First-principles data

According to rev-vdW-DF2, the band of the bend of OH bonded to Hf and Si (one mode per cell) at the reacting site after the step O-H* + HfCl4 → O-HfCl3* + HCl on α-quartz SiO2(0001) with 9.7 geminal silanols per nm² (1.4 nm² cell) (remark: such values missed their lab check in r2SCAN+rVV10; the product may have lower forms) has a ν̃_harm of 1170 cm⁻¹.